First-principles data

Calculations on SrHfSb2 (R-3m) with MACE-MPA-0 (machine-learned potential) yield an enthalpy of formation of -0.74 eV/atom.